Computed values

Compound, Theory, Remark, Result
Hf3Lu deposited on amorphous HfO2, r2SCAN meta-GGA, a learned potential made the glass; this method failed a lab check: effective work function on HfO₂, effective work function 3.40 eV
Tc deposited on amorphous Al2O3, r2SCAN meta-GGA, a learned potential made the glass; this method failed a lab check: effective work function on HfO₂, effective work function 4.17 eV
Ir3Co deposited on amorphous Al2O3, r2SCAN meta-GGA, a learned potential made the glass; this method failed a lab check: effective work function on HfO₂, effective work function 5.02 eV
Os3Mo deposited on amorphous HfO2, r2SCAN meta-GGA, a learned potential made the glass; this method failed a lab check: effective work function on HfO₂, effective work function 4.21 eV
Bi3Pt deposited on amorphous HfO2, r2SCAN meta-GGA, a learned potential made the glass; this method failed a lab check: effective work function on HfO₂, effective work function 4.46 eV
Ca3Hf on amorphous Al2O3, r2SCAN meta-GGA, a learned potential made the glass; this method failed a lab check: effective work function on HfO₂, effective work function 3.27 eV
Ti3Cu deposited on amorphous HfSiO4, r2SCAN meta-GGA, a learned potential made the glass; this method failed a lab check: effective work function on HfO₂, effective work function 3.92 eV
HfMn deposited on amorphous HfO2, r2SCAN meta-GGA, a learned potential made the glass; this method failed a lab check: effective work function on HfO₂, effective work function 3.59 eV
Fe3Ta deposited on amorphous HfO2, r2SCAN meta-GGA, a learned potential made the glass; this method failed a lab check: effective work function on HfO₂, effective work function 3.88 eV
GaW deposited on amorphous Al2O3, r2SCAN meta-GGA, a learned potential made the glass; this method failed a lab check: effective work function on HfO₂, effective work function 4.11 eV
Nb3Ti deposited on amorphous HfSiO4, r2SCAN meta-GGA, a learned potential made the glass; this method failed a lab check: effective work function on HfO₂, effective work function 3.98 eV
Re3Cr deposited on amorphous Al2O3, r2SCAN meta-GGA, a learned potential made the glass; this method failed a lab check: effective work function on HfO₂, effective work function 4.29 eV
TiY deposited on amorphous HfO2, r2SCAN meta-GGA, a learned potential made the glass; this method failed a lab check: effective work function on HfO₂, effective work function 3.31 eV
Pt3V deposited on amorphous Al2O3, r2SCAN meta-GGA, a learned potential made the glass; this method failed a lab check: effective work function on HfO₂, effective work function 4.83 eV
PbSn deposited on amorphous HfO2, r2SCAN meta-GGA, a learned potential made the glass; this method failed a lab check: effective work function on HfO₂, effective work function 4.12 eV
Ga deposited on amorphous ZrO2, r2SCAN meta-GGA, a learned potential made the glass; this method failed a lab check: effective work function on HfO₂, effective work function 3.97 eV
Hf3Cd on amorphous Al2O3, r2SCAN meta-GGA, a learned potential made the glass; this method failed a lab check: effective work function on HfO₂, effective work function 3.74 eV
Rh3Ni deposited on amorphous ZrO2, r2SCAN meta-GGA, a learned potential made the glass; this method failed a lab check: effective work function on HfO₂, effective work function 4.76 eV
Sr deposited on amorphous ZrO2, r2SCAN meta-GGA, a learned potential made the glass; this method failed a lab check: effective work function on HfO₂, effective work function 3.56 eV
Cr3Hf deposited on amorphous ZrO2, r2SCAN meta-GGA, a learned potential made the glass; this method failed a lab check: effective work function on HfO₂, effective work function 3.84 eV
BaTi deposited on amorphous HfO2, r2SCAN meta-GGA, a learned potential made the glass; this method failed a lab check: effective work function on HfO₂, effective work function 3.24 eV
Bi3Sr deposited on amorphous HfO2, r2SCAN meta-GGA, a learned potential made the glass; this method failed a lab check: effective work function on HfO₂, effective work function 3.55 eV
CuHf deposited on amorphous Al2O3, r2SCAN meta-GGA, a learned potential made the glass; this method failed a lab check: effective work function on HfO₂, effective work function 3.71 eV
Ag3Ir deposited on amorphous SiO2, r2SCAN meta-GGA, a learned potential made the glass, effective work function 3.98 eV; work function of the parted electrode 4.17 eV; unrelaxed work of separation 0.185 J/m²